First-principles data

The neutral V_Si defect (site 6 of 8) in SnGe3Si8 in #156 (36-atom host supercell, chemical potentials taken from the elemental phases) was studied in MACE-MPA-0 (machine-learned potential), where its formation energy E_f equals 2.06 eV.
Within DFT-PBE, the (010) facet of iron diantimonide (FeSb2) in #58 (t_film = 9.6 Å) (remark: doubtful) is found to have a surface energy of 1.00 J m-2.
The (100) surface of GeSiO4 in Pmn21 (4.2 Å film) was studied in PBE+D3(BJ), where its EA equals 6.90 eV.
The Nb_Ti defect in titania (TiO2) in #62 (1 out of 8) was studied in DFT (r2SCAN) (remark: doubtful), where its cell spin magnetic moment equals 0.164 μB and its maximum local spin moment equals 0.033 μB.
A neutral H interstitial in WO3 in Pm-3m (32-atom cell, W-rich) was studied in DFT (r2SCAN) (remark: doubtful), where its formation energy E_f equals 2.34 eV.
Within DFT-PBEsol, Al2NAs in #115 is found to have a cell volume per atom of 15.6 Å³ per atom.
The (100) facet of Zn3Ge in #139 (t_film = 6.0 Å) was studied in DFT-PBE, where its E_vac − E_F equals 4.44 eV.
In the lab, the (001) surface of Ag (Fm-3m) shows a work function of 4.64 eV (fcc, single crystal, (001) face). Within DFT (LDA), the (001) surface of Ag in Fm-3m (10.1 Å film) is found to have an E_vac − E_F of 4.70 eV.
Within WC, the (001) facet of diamond cubic silicon (8.2 Å film with H-terminated surfaces) is found to have an ionization potential of 5.14 eV.
Within DFT (LDA), the neutral Se_S defect in Zn2SSe in #115 (32-atom supercell at -0.8% equibiaxial strain parallel to (001), pure elements as reservoirs) (remark: doubtful: it includes the strain energy of another functional's geometry) is found to have a formation energy E_f of 0.69 eV.
Experiment gives AlPO4 (phase not stated) a formation enthalpy of -1733.8 kJ/mol, or -2.9949 eV/atom (single crystal, 298 K). α-cristobalite aluminium phosphate was studied in DFT-PBE (remark: doubtful: it includes the strain energy of another functional's geometry), where its ΔH_f equals -2.59 eV per atom.
Within DFT-PBE, AlIn3PAs2Sb in #6 (remark: doubtful) is found to have a G_H of 27.34 GPa, a Hill Young's modulus E_H of 69.55 GPa, a Poisson's ratio (Hill) of 0.272, an empirically predicted hardness H_V of 4.128 GPa, a longitudinal acoustic velocity (polycrystalline average) of 4.233 km/s and a transverse sound velocity v_t of the polycrystalline aggregate of 2.368 km/s.
The neutral V_Sb defect in iron triantimonide skutterudite (32 atoms/cell) was studied in DFT-PBE, where its electronic density of states near the Fermi level (within about 0.4 eV) equals 0.743 states/eV per atom, its degree of spin polarisation around E_F equals -42.75 %, its cell spin magnetic moment equals 5.457 μB and its maximum local spin moment equals 1.517 μB.
Within PBE+D3(BJ), the P_S defect in In2Ga2SSe3 in #156 (1 out of 4) (remark: doubtful) is found to have a cell spin magnetic moment of 0.217 μB and a maximum local spin moment of 0.028 μB.
Within DFT-PBEsol, the (111) surface of Fe in Im-3m (12.7 Å film) is found to have an electronic density of states near the Fermi level (within about 0.2 eV) of 1.122 states/eV per atom, a degree of spin polarisation around E_F of 31.70 % and a maximum local spin moment of 2.749 μB.
Within DFT-PBEsol, the neutral Nb_Na defect in NaLiTaNbO6 in #146 (40-atom host supercell, chemical potentials taken from the elemental phases) is found to have a formation energy E_f of 2.97 eV.
The (11-20) facet of Sn2SSe in #166 (t_film = 8.4 Å) was studied in HSEsol, where its ionization potential equals 5.06 eV.
Within revPBE+D3(BJ), the (010) surface of Cd3ZnTe4 in Cm (11.3 Å film) is found to have an ionization potential of 5.21 eV.
Within PET-MAD-S 1.6 (machine-learned potential), the (100) facet of epsilon-Ag3Sn in #59 (t_film = 9.5 Å) is found to have a surface energy of 0.72 J m-2.
The (100) facet of NiCu6 in #12 (t_film = 12.6 Å) was studied in DFT-PBE (remark: doubtful: the k-mesh, or the interpolation on it, may be too coarse), where its electronic density of states near the Fermi level (within about 0.2 eV) equals 0.455 states/eV per atom.
The neutral V_Al defect in InSc2AlN4 in #115 (32 atoms/cell) was studied in WC (remark: doubtful: the moment doesn't fit the electron count, so bands are partly filled on this k-mesh), where its cell spin magnetic moment equals 0.872 μB and its maximum local spin moment equals 0.176 μB.
Within DFT-PBE, MgPb4Se3Te2 in Cm (remark: doubtful) is found to have an effective mass of electrons of 0.21 m0.
The neutral H_i defect in europium(II) oxide (EuO) in #225 (supercell size: 32 atoms, chemical potential limit: O-rich) was studied in MACE-MPA-0 (machine-learned potential), where its formation energy E_f equals 0.48 eV.
HZO (HfZrO4) in #7 was studied in DFT-PBEsol, where its lattice parameter a equals 5.104 angstrom, its lattice parameter b equals 5.186 angstrom and its c equals 5.270 angstrom.